Q: What does r2SCAN meta-GGA give for Ba2TlNbO6 (Fm-3m)?
A: The formation energy per atom is -2.65 eV atom⁻¹.

Q: What does r2SCAN meta-GGA give for GaGe5 (P-6m2, hexagonal)?
A: The formation energy per atom is 0.50 eV atom⁻¹.

Q: What does DFT (PBEsol) give for SrGa2 (I41/amd)?
A: The formation energy per atom is -0.49 eV atom⁻¹.

Task: estimate the RPA@r2SCAN result for ScV2N3 (Immm, orthorhombic).
Answer: formation energy per atom -1.35 eV atom⁻¹

Task: estimate the DFT-LDA result for BaCd2O3 (P-3m1, trigonal).
Answer: formation energy per atom -1.68 eV atom⁻¹

Task: estimate the RPA@r2SCAN result for BeGeN2 (I-42d).
Answer: formation energy per atom -0.76 eV atom⁻¹

Q: What does vdW-DF-C09 give for TaInO2 (R-3m)?
A: The formation energy per atom is -1.89 eV atom⁻¹.

Task: estimate the r2SCAN+D3(BJ) result for Hf2TaTiN2 (Amm2).
Answer: formation energy per atom -1.32 eV atom⁻¹

Task: estimate the PET-OMat-S (machine-learned potential) result for La6AsPSe4 (C2/m, monoclinic).
Answer: formation energy per atom -1.90 eV atom⁻¹

Task: estimate the DFT (PBEsol) result for InGaPSb (P2221).
Answer: formation energy per atom -0.13 eV atom⁻¹

Task: estimate the r2SCAN+SOC result for NaHgPS4 (I-4, tetragonal).
Answer: formation energy per atom -0.58 eV atom⁻¹

Task: estimate the HSE06 hybrid DFT result for Mg2Ga (P-62m, hexagonal) (remark: doubtful: it includes the strain energy of another functional's geometry).
Answer: formation energy per atom -0.15 eV atom⁻¹
As measured, Mg2Ga (P-62c) has a formation enthalpy of -35.1 kJ/mol (referred to solid Mg and solid Ga).